First-principles data

Within r²SCAN+rVV10, the band of the Si-O stretch of O bonded to Hf and Si (mixed with the Hf-O stretch of O bonded to Hf and Si; one mode per cell) at the reacting site before the step Hf-O-H* + GaMe3 → Hf-O-GaMe2* + CH4 (earlier: HfCl4 binds at O-H and loses Cl as HCl, then H2O replaces the grafted group's Cl with OH, releasing HCl (three times)) on SiO2(101) (α-cristobalite, 4.9 single silanols/nm²) (computational cell 1.6 nm² in area) is found to have a mean length of the stretching bonds of 1.608 Å, a Cartesian force constant between the bond's two atoms (along the bond) of 26.6 eV/Å² and a share of the named motion in the band of 50 %. Within HSE06 on r²SCAN geometries, an O atom (bonded to 2 In and 1 Zn; 2.89 Å from the defect) at an O vacancy holding two H (charge +2; as one H on metal and a hydroxyl; the missing O was bonded to 3 In; nearest metals In at 1.9 Å, In at 2.3 Å, In at 2.7 Å, Zn at 3.3 Å and Zn at 3.4 Å) in amorphous ternary oxide containing indium and zinc in a mole ratio of 1 to 1 (remark: such values missed their lab check; a learned potential made the glass; includes a lasting rearrangement of the glass) is found to have a quadrupole coupling C_Q of ¹⁷O of 5.19 MHz. Si substitutional at the Se site of freestanding single-layer 1T-ZrSe2 was studied in DFT-HSE06 (remark: such sites, shapes and spins missed their lab check), where its net spin moment (charge -1) equals 1 μB, its distance from the Si atom to its nearest neighbour, Zr (charge -1) equals 2.55 Å, its Bader charge of the Si atom (charge -1) equals -0.86 e, its net spin moment (charge -2) equals 0.0 μB, its distance from the Si atom to its nearest neighbour, Zr (charge -2) equals 2.56 Å and its Bader charge of the Si atom (charge -2) equals -1.06 e. The reaction Si-O + H2S → Si-SH + H-O of one molecule with one Si-O bond in P-doped silica glass (PSG, atomic P/Si = 1/8, Si32P4O74 supercell) (single 1.62 Å bond picked for low TS energy, attacked Si 4-fold coordinated by O, leaving O 2-fold coordinated by Si, bond angle at that O 132°) was studied in PBE0-D3(BJ) on r²SCAN+rVV10 geometries (remark: not checked against measurements; the glass is a bond-switching model), where its energy of the molecule beside the bond before it reacts (relative to the free gas and the empty glass) equals -0.22 eV. An O atom (bonded to 3 In and 1 Zn; to 3 In without the defect; 3.63 Å from the defect) at an O vacancy with one H 3.7 Å away (charge +1; as H on metal; the missing O was bonded to 3 In and 1 Zn; the metals nearest to the vacant site are Zn at 1.6 Å, In at 2.1 Å, In at 2.6 Å, Zn at 3.0 Å and In at 3.0 Å) in In-Ga-Zn oxide (amorphous, 5:1:3 metal atomic ratio) was studied in LAK on r²SCAN geometries (remark: such values missed their lab check; a learned potential made the glass), where its quadrupole coupling C_Q of ¹⁷O equals 3.04 MHz. A substitutional bismuth impurity at the calcium site (Bi_Ca) in alpha-calcium difluoride was studied in DFT-HSE06 (remark: a further charge may be stable), where its lowest stable charge equals -3 e. Within HSE06 on r²SCAN geometries, an O atom (bonded to 1 In and 2 Ga; 2.98 Å from the defect) at an O vacancy (charge +2; the missing O was bonded to 2 In and 1 Ga; nearest metals Ga at 2.1 Å, In at 2.2 Å, In at 2.4 Å, Ga at 2.9 Å and Ga at 3.4 Å) in amorphous ternary oxide containing indium and gallium in a mole ratio of 1 to 2 (remark: such values missed their lab check; a learned potential made the glass) is found to have a quadrupole coupling C_Q of ¹⁷O of 6.37 MHz. Al(C2H5)2(hfac) adsorbed on Al/Cu-terminated θ-CuAl2(101) (hfac: hexafluoroacetylacetonate) was studied in rev-vdW-DF2, where its shortest bond from adsorbate O to surface Al equals 1.86 Å, its shortest bond from adsorbate C to surface Cu equals 2.10 Å, its longest Al-C bond length within the adsorbate equals 1.98 Å, its longest C-C bond length within the adsorbate equals 1.54 Å, its longest Al-O bond length within the adsorbate equals 1.95 Å and its longest O-C bond length within the adsorbate equals 1.47 Å. The reaction 1/2 H2(g) → H(surface) on H-covered Co(0001) at a coverage of 19.0 H atoms/nm², starting from the clean surface (periodic surface cell, 0.63 nm² in area) was studied in rev-vdW-DF2//r²SCAN+rVV10 (remark: r2SCAN+rVV10 missed its lab check; its electronic state is in doubt), where its mean reaction energy (from zero up to this coverage) equals -0.46 eV and its mean reaction energy (from 14.3 per nm² up to this coverage) equals -0.39 eV. Within DFT-r2SCAN, the V_C–B complex in Al1 C1 Ta2 in P63/mmc (B uptake from B2H6 with H2 evolution, at a site bordered by 6 Ta, counting the cost of creating the vacancy by moving one C to its elemental phase) (remark: not checked against measurements) is found to have a solution energy (without zero-point energy) of 0.25 eV and a solution energy (with zero-point energy) of -0.06 eV. a vacuum-separated HfO2 (101) slab containing 5 cation planes and constructed from the tetragonal structure (space group P42/nmc) (3.6 × 3.6 × 5.2 Å cell setting, surface peroxide formed by adding 4 O per face per 45 Å² cell) was studied in one-shot HSE06 on r²SCAN+rVV10 orbitals and geometries (remark: not checked against measurements; it may have no barrier to the lower form; only metastable; the k-mesh can miss a band edge), where its electron affinity (from the bulk band edge, mean of both faces) equals 2.58 eV. Within HSE06//r²SCAN+rVV10, initially clean monoclinic WO3(001) with 1.8 O per nm² each replaced by 2 F (periodic surface cell, 1.08 nm² in area) is found to have a highest occupied level of the slab's upper half (relative to vacuum) of -9.75 eV and a lowest unoccupied level of the slab's upper half (relative to vacuum) of -6.82 eV. A C atom (in C4H10Ga; bonded to 3 H and C; one of 2 alike) of reacted GaEt3 (split into C4H10ClGa (with Cl from the slab, on Cl) and C2H5 (on Ge)) on Si0.5Ge0.5(100)-(2×1), with one Cl on each dimer atom (coverage 0.82 per nm²) was studied in r²SCAN on r²SCAN+rVV10 geometries (remark: one random arrangement of the alloy; other products may be lower), where its Bader charge of C (ground state) equals 0.00 e, its Bader charge of C (with the core hole, counting its charge) equals -1.08 e and its adsorbate's gain of Bader electrons with the core hole (which overstates the charge transfer) equals 0.15. Within rev-vdW-DF2, an ordered monolayer of the carboxylic acid C7HF5O2 (R-COOH → RCOO* + ½ H2, R = pentafluorophenyl) on unmodified tungsten (110) (areal density 4.04 nm⁻², 2-molecule supercell) (remark: not checked against measurements) is found to have a reaction energy per molecule (from the uncoated surface and the gas, negative if favourable) of -2.65 eV, a reaction energy per area (from the uncoated surface and the gas, negative if favourable) of -10.7 eV/nm² and a work function of the uncoated surface of 5.07 eV. Within ωB97M-V/SMD//B3LYP-D4, the aqueous cleavage of the Si-O bond of SiF-O at a corner of the cage Si4O6, whose other corners bear H (a cluster model of SiO2) by water (helped by H3PO4) (3 added explicit waters, c(etchant) = 1 mol/L, along the associative path) (remark: this method missed its lab check) is found to have a Gibbs energy barrier at 25 °C (largest rise from the reactants or any minimum reached first) of 40.5 kJ/mol, a log10 of the Eyring rate per bond in s⁻¹ (25 °C, 1 mol/L of etchant) of 5.7 and a log10 of the second-order Eyring rate constant per bond in L mol⁻¹ s⁻¹ (25 °C, dilute limit) of 5.7. Within DFT (LDA), ZrO2:Er (Pca2₁, 6.25% cation-site substitution, 1.56% of O sites vacant for charge balance) (coherent with the (001) plane of the polar phase at +2% biaxial strain, in its own most stable orientation, one SQS supercell (Zr30Er2O63)) (remark: not checked against measurements) is found to have an energy relative to the polar Pca21 film of -12.7 meV per formula unit.